transition-state theory on ωB97M-V//r2SCAN+rVV10 run on amorphous SiO2 with 4.1 OH per nm², reaction Ru(tmm)(CO)3 → Ru(tmm)(CO)2* + CO (Ru(tmm)(CO)3 = tricarbonyl(trimethylenemethane)ruthenium) at a full inhibitor layer of (dimethylamino)trimethylsilane (bound by SiMe3(NMe2) + H* → SiC3H9* + C2H7N; 2.8 per nm²), 1.45 nm² cell, gas at 10 Pa (remark: not checked against measurements; from a constrained structure, not a true saddle; one patch of a glass that a learned potential made; the final products' energy is unknown; the slab has a lower form; with estimated vibrations) finished: log10 of the net rate per site in s⁻¹ at 150 °C, ignoring competing reactions = -29.6, log10 of the net rate per site in s⁻¹ at 250 °C, ignoring competing reactions = -24.3, log10 of the net rate per site in s⁻¹ at 350 °C, ignoring competing reactions = -20.7